- the gas-phase dissociative electron attachment e⁻ + Te(vinyl)Cl → TeCl + C2H3⁻: CCSD(T)//ωB97X-D3(BJ) (remark: not checked against measurements) thermochemical threshold E_th(0 K) 1.94 eV
- one extra Ga atom in organosilicate glass (SiCOH) with a 1:1 methyl:Si ratio, charge state q = 0, lowest-energy site per supercell, averaged over supercells: DFT (r2SCAN) (remark: the glass is a bond-switching model) Bader charge of Ga 0.13 e, net magnetic moment (spin) 1 μB
- amorphous SiO2 with 4.1 OH per nm², etch step (*O)3Si(OH) + HF(g) + H2O(g) → (*O)2SiF(OH) + *OH + H2O(g) (HF breaking the Si-O back bond, with H2O as the proton's relay), at a site where one Si atom starts bonded to O at 1.59, O at 1.61, O at 1.64, O at 1.65 Å, 1.45 nm² cell: rev-vdW-DF2//r2SCAN+rVV10 (remark: not checked against measurements; a better way to the gas may need less; one patch of a glass that a learned potential made; one site of one small amorphous model; the surface is metastable, as it has a lower form) product desorption energy 0.75 eV
- amorphous In-Ga-Zn oxide (In:Ga:Zn = 1:1:4), Zn atom (bonded to 4 O; 3.76 Å from the defect) at an O vacancy holding one H (charge +1; as H on metal; the missing O was bonded to 1 Ga and 3 Zn; nearest metals Ga at 1.7 Å, Zn at 1.9 Å, Zn at 2.5 Å, Zn at 2.6 Å and Zn at 3.2 Å): DFT (r2SCAN) (remark: such values missed their lab check; a learned potential made the glass; includes a lasting rearrangement of the glass) zinc-67 quadrupolar coupling C_Q 26.3 MHz, quadrupole asymmetry parameter η 0.18
- wurtzite GaN (space group P6_3mc), W atom occupying a Ga lattice site, overall spin moment 0 μB when the defect charge is +3, 1 μB when it is +2: DD-r2SCAN charge-state transition level (+3/+2) referenced to the VBM 1.64 eV, charge-state transition level (+3/+2) under the CBM 2.05 eV
- SiMe2(NMe2)2 adsorbed on bare α-Al2O3(0001), coverage 0.73 per nm², reacted: split into SiC4H12N (on Al and O) and C2H6N (on Al), 1 Si-N bond opened: ωB97M-V//r2SCAN+rVV10 (remark: not checked against measurements; other products may be lower) energy change on reactive adsorption of the gas-phase molecule (negative if exothermic) -2.74 eV
- gaseous bis(acetylacetonato)nickel (Ni(acac)2), Ni atom (bonded to 4 O), isolated gas-phase molecule: HSE06 ΔSCF on r2SCAN+rVV10 geometries (remark: its lab check passed, but lacked some of these elements; its calibration, in a metal, may not carry over; functionals disagree widely; less sure for a transition metal in a compound) E_B(Ni 2p3/2) (E_vac = 0, calibrated to one experimental line) 861.08 eV
- CH3C(CH2)O(a) → CH3CO(a) + CH2(a) on the copper (111) surface: rev-vdW-DF2 transition-state C–C bond length for the bond being broken 2.40 Å, imaginary frequency of the transition state (magnitude, rigid slab) 99 cm⁻¹, net Bader charge of the adsorbate at the transition state -0.76 e, ΔE_ZPE‡ for the forward reaction -0.13 eV
- gaseous Ru(O)H, name: hydridooxoruthenium: ωB97M-V without VV10//ωB97X-D3(BJ) (remark: not checked against measurements) mean static electronic polarizability volume α′ 6.47 Å^3
- c-BN, As atom occupying a B lattice site, 1 × 10²⁰ cm⁻³ defects in the +1 charge state, 1 unpaired electron each, excluding scattering by free carriers: PBEsol (partly with r2SCAN force constants) + T-matrix and Boltzmann transport (remark: the same calculation in r2SCAN missed its lab check on dopants that give free carriers; the defect's scattering is probably a little low; leaves out scattering by the defect's spin or reorientation; from a small supercell, whose images affect the defect strongly) phonon thermal conductivity degradation (T = 300 K) 64 %, increase in thermal resistivity at 300 K 2.1 m K/kW
- monoclinic ZrO2(010) sandwiched between TiN(001) electrodes with an excess of 5.5 O atoms/nm², N atom (bonded to 1 N at 1.35 Å and 3 Ti at 2.01 to 2.06 Å; 2.7 Å from the defect's centre; in the electrode's outer plane) at interstitial O (2.4 Å into the electrode from the electrode's outer plane) in a stack: PBEsol ΔSCF on r2SCAN geometries (remark: atoms' shifts narrowly missed their lab check; one small model of the interface; includes a wider rearrangement of the stack; atoms move off their sites) XPS binding-energy shift of N 1s from the same atom's defect-free value 0.45 eV, initial-state N 1s binding energy shift relative to the same atom in the defect-free structure 0.11 eV, final-state contribution to the N 1s core-level shift relative to the same atom without the defect 0.34 eV
- AlBr3⁻/AlBr3(py) DEA channel (gas phase, intact pyridine as the neutral fragment), py: pyridine: ωB97M-V//ωB97X-D3(BJ) (remark: not checked against measurements) thermochemical threshold E_th(0 K) 0.27 eV
- the reaction WOCl4* → WOCl3* + Cl* on Si-terminated tetragonal WSi2(112): harmonic transition-state theory on rev-vdW-DF2 (remark: this method missed its lab check on barriers; the surface itself rearranges; the barrier may be too low, as DFT didn't follow the whole path; the saddle is mainly another motion than the bond's breaking) log10 of the reverse rate coefficient in s⁻¹ per surface site at 300 °C, for unit coverages of the reacting species -0.9
- *Ru(PF3)2 → *Ru(PF3) + *PF3 on the Al-terminated (100) facet of RuAl: rev-vdW-DF2 breaking Ru-P bond distance at the TS 3.68 Å, imaginary frequency of the transition state (magnitude, rigid slab) 42 cm⁻¹, net Bader charge of the adsorbate at the transition state -2.09 e, ΔE_ZPE‡ for the forward reaction -0.04 eV
- the aqueous conversion of [Ru(C4H4O5)(H2O)4]⁺ (octahedral, doublet, ligand bound by 1 alcohol O and 1 carboxyl O, protonated at carboxyl O) to [Ru(C4H4O5)(H2O)3]⁺ (octahedral, doublet, ligand bound by 1 alcohol O and 2 carboxyl O, protonated at carboxyl O), balanced by liquid water; ligand, in any protonation state: L-malate: PBE0-D3(BJ)/SMD//B3LYP-D4 with no outer waters (remark: not checked against measurements) standard Gibbs energy change at 25 °C -1.4 kJ/mol
- single Sb atom on freestanding 1H-MoSe2 monolayer with an Se divacancy formed by removing the top and bottom Se atoms of one column, relaxed adsorption geometry: r2SCAN+rVV10 Bader charge of Sb 0.06 e, Hirshfeld atomic spin moment, Sb 0.21 μB, net magnetic moment (spin) 1 μB, shortest Sb–Mo interatomic distance 2.75 Å